Ca3Ni7Zn2 in R-3m
functional: r2SCAN
minimum nickel–zinc bond distance d_min: 2.45 Å
Ni–Ni nearest-neighbor distance: 2.48 Å
minimum calcium–nickel bond distance d_min: 2.89 Å
minimum calcium–zinc bond distance d_min: 2.93 Å

Ga4 Pd3 Zr2 in #64
functional: r2SCAN
minimum palladium–gallium bond distance d_min: 2.47 Å
minimum zirconium–gallium bond distance d_min: 2.95 Å

MgFeGa4 in Pmma
functional: r2SCAN
minimum iron–gallium bond distance d_min: 2.38 Å
minimum magnesium–iron bond distance d_min: 2.71 Å

Nd2(HPO3)3·H2O in P21/c
functional: r2SCAN
minimum hydrogen–oxygen bond distance d_min: 0.98 Å
minimum hydrogen–phosphorus bond distance d_min: 1.39 Å
minimum phosphorus–oxygen bond distance d_min: 1.50 Å
minimum neodymium–oxygen bond distance d_min: 2.33 Å

Br4 Li1 Ti1 in #10
functional: r2SCAN+U+rVV10
minimum titanium–bromine bond distance d_min: 2.53 Å
minimum lithium–bromine bond distance d_min: 2.67 Å

Mg14CuZn in P-6m2
functional: r2SCAN
minimum magnesium–copper bond distance d_min: 3.01 Å
Mg–Mg nearest-neighbor distance: 3.02 Å
minimum magnesium–zinc bond distance d_min: 3.06 Å

Sc2HfNbN4 in P2/m
functional: r2SCAN
minimum hafnium–nitrogen bond distance d_min: 2.22 Å
minimum niobium–nitrogen bond distance d_min: 2.23 Å
minimum scandium–nitrogen bond distance d_min: 2.24 Å

Ni2RuRh in Cm
functional: r2SCAN
minimum nickel–ruthenium bond distance d_min: 2.52 Å
Ni–Ni nearest-neighbor distance: 2.53 Å
minimum nickel–rhodium bond distance d_min: 2.55 Å

Ag3Au4Zn4 in P-1
functional: r2SCAN
minimum gold–zinc bond distance d_min: 2.62 Å
minimum silver–zinc bond distance d_min: 2.73 Å

Al2 C1 Co1 Zr3 in #227
functional: r2SCAN
minimum zirconium–carbon bond distance d_min: 2.32 Å
minimum cobalt–aluminum bond distance d_min: 2.58 Å

C15H15N3O5S in #2
functional: r2SCAN+rVV10
minimum hydrogen–nitrogen bond distance d_min: 1.02 Å
minimum carbon–hydrogen bond distance d_min: 1.08 Å
minimum carbon–oxygen bond distance d_min: 1.21 Å
minimum carbon–nitrogen bond distance d_min: 1.34 Å
C–C nearest-neighbor distance: 1.38 Å
minimum oxygen–sulfur bond distance d_min: 1.46 Å

Ba5 Pd6 in #65
functional: r2SCAN
Pd–Pd nearest-neighbor distance: 2.61 Å
minimum barium–palladium bond distance d_min: 3.14 Å